First-principles data

monoclinic InY4N5 (#10) by r²SCAN → calculated smallest direct gap 1.06 eV
monoclinic Al3YS6 (#9) by r2SCAN+rVV10 → calculated smallest direct gap 2.98 eV
BaIn2ZrSe6 (P21/c) by r²SCAN → calculated smallest direct gap 1.38 eV
triclinic Mo2SrO4 (#2) by r2SCAN+rVV10 → calculated smallest direct gap 1.19 eV
triclinic Mo2HfO5 (#2) by r2SCAN+rVV10 → calculated smallest direct gap 1.07 eV
YGe3N3 (P-31m) by r²SCAN → calculated smallest direct gap 1.85 eV
triclinic AlGaPtO5 (#2) by r²SCAN → calculated smallest direct gap 0.91 eV
tetragonal IrHfPtO6 (#102) by r²SCAN → calculated smallest direct gap 0.36 eV
rhombohedral CuMoAsS (#160) by HSE → calculated smallest direct gap 1.72 eV
MgAlBO4 (Pnma) by HSE → calculated smallest direct gap 8.41 eV
YMnO2(BO3) (P3c1) by r2SCAN+U → calculated smallest direct gap 1.63 eV
monoclinic ZnCuSrF7 (#14) by HSE → calculated smallest direct gap 3.76 eV, crystal density 4.48 g/cm^3